DFT results

formula & space group & functional & net spin moment [μB per atom] \\
\hline
orthorhombic NiPd2ZnAl2 & Pmc21 & r2SCAN & 0.0 \\